Simulation summary

Within PBEsol, AsN$_{6}$Sb in R3 (+1.5% [11$\bar{2}$0] uniaxial strain) (remark: without LO-TO splitting) is found to have a highest zone-center phonon frequency of 916 cm-1.